According to HSE06 on r2SCAN geometries, an O atom (bonded to 3 Ga; 1.82 Å from the defect) at interstitial H (charge -1; as a hydroxyl; nearest metals Ga at 2.2 Å, Ga at 2.3 Å, Ga at 2.6 Å, Zn at 2.7 Å and Ga at 2.8 Å) in melt-quenched amorphous InGaZnO4 (quench rate 270 K/ps) (remark: such values missed their lab check; a learned potential made the glass; metals trap two of the electrons, and in HSE06 such forms are almost never as stable as charge +1; includes a lasting rearrangement of the glass) has a C_Q(¹⁷O) of 4.44 MHz.